DFT results

* amorphous indium gallium zinc oxide with an atomic ratio of In:Ga:Zn = 1:3:6, O atom (bonded to 1 Ga and 3 Zn; 3.78 Å from the defect) at interstitial H (charge -1; as H on metal; nearest metals Ga at 1.6 Å, Zn at 2.1 Å, In at 2.7 Å, Zn at 3.2 Å and Ga at 3.3 Å): HSE06 on r²SCAN geometries (remark: such values missed their lab check; a learned potential made the glass; usually not the lowest form at this charge; includes a lasting rearrangement of the glass) ¹⁷O QCC (C_Q) 3.62 MHz
* amorphous indium gallium zinc oxide with an atomic ratio of In:Ga:Zn = 2:1:2, O atom (bonded to 2 In and 2 Zn at 2.01 to 2.28 Å), non-defective cell, melt-quench realization 1: r²SCAN with semicore states (remark: such values missed their lab check; a learned potential made the glass) ¹⁷O QCC (C_Q) 3.66 MHz
* gaseous InCl3, name: indium trichloride: ωB97M-V without VV10//ωB97X-D3(BJ) (remark: not checked against measurements) rotationally averaged electronic polarisability in the static limit 11.4 Å3
* H/Si(111) (initially one H atop each surface Si) with 7.8 × 10¹⁴ cm⁻² of the H replaced by F, recoil ejection of SiF from the surface, SiF group with 3 Si–Si bonds to the solid and its Si at 1.61 Å below the outermost atom, launched as a whole with 7.607 eV along the outward normal, 1.15 nm² surface cell, T = 0 K, single trajectory: r²SCAN molecular dynamics net potential-energy increase ΔE_p after 9.45 fs 0.90 eV, net potential-energy increase ΔE_p after 20.08 fs 2.81 eV, net potential-energy increase ΔE_p after 33.8 fs 4.58 eV, net potential-energy increase ΔE_p after 50.38 fs 5.16 eV, net potential-energy increase ΔE_p after 68.99 fs 5.57 eV, net potential-energy increase ΔE_p after 91.88 fs 6.38 eV